Calculated properties

With DFT (r2SCAN), we obtain for the (010) surface of TaNbNi [Fddd] (4.2 Å film) a N(E) within ~0.2 eV of EF of 1.356 states/eV per atom.
With r2SCAN+SOC, we obtain for a (0 0 1)-oriented Ge1 Pt8 surface [I4/mmm] (7.9 Å film) a N(E) within ~0.2 eV of EF of 0.951 states/eV per atom.
Calculations on a (100)-oriented film of In1 Pd2 Y2 (about 8 Å thick, with Cu for the outermost Pd) with vdW-DF2 yield a N(E) within ~0.2 eV of EF of 0.757 states/eV per atom.
With v2-sregTM, we obtain for a (11-20)-oriented As1 Sn2 Te1 surface [R-3m] (6.3 Å film) a N(E) within ~0.2 eV of EF of 0.391 states/eV per atom.